According to r²SCAN+rVV10, a free-standing (110) slab of tetragonal (P42/nmc) ZrO2 with 6 cation layers (hkl for a 3.6 × 3.6 × 5.2 Å cell, 1 O_ads (peroxo) per 26 Å² cell per side) (remark: the same calculation in HSE06 missed its lab check; it may have no barrier to the lower form; only metastable; the k-mesh can miss a band edge) has an ionisation energy (from the bulk band edge, mean of both faces) of 8.09 eV.

According to one-shot HSE06 on r²SCAN+rVV10 orbitals and geometries, a Pbcn HfO2 (111) slab in vacuum (5 cation layers) (indexed with a = 4.9 Å, b = 5.7 Å, c = 5.2 Å, 2 × (O → 2 F) per 48 Å² surface cell on each side) (remark: this method missed its lab check; the k-mesh can miss a band edge) has an ionisation energy (from the bulk band edge, mean of both faces) of 9.93 eV.

According to one-shot HSE06 on r²SCAN+rVV10 orbitals and geometries, a freestanding (001)-oriented Hf0.5Zr0.5O2 thin film 12 cation layers thick, cut from the ferroelectric orthorhombic Pca2_1 phase ([001] polar axis, Hf and Zr on alternating atomic planes, adsorption of 2 H2O per face plus transfer of 1 H⁺ from the positive to the negative face in each 26 Å² cell) (remark: this method missed its lab check; sensitive to the arrangement of H; the k-mesh can miss a band edge) has an ionisation energy (from the bulk band edge, polarization's positive face) of 7.00 eV and an ionisation energy (from the bulk band edge, polarization's negative face) of 5.99 eV.